Calculated properties

crystal; symmetry; theory; formation energy per atom [eV atom⁻¹]
cubic perovskite RbSnI3; -; r²SCAN; -0.98
Rb2SnAs2; #72; HSEsol; -0.48
BeP2O6; #96; r²SCAN; -2.48
LiBiTc2O6; #148; r²SCAN; -1.61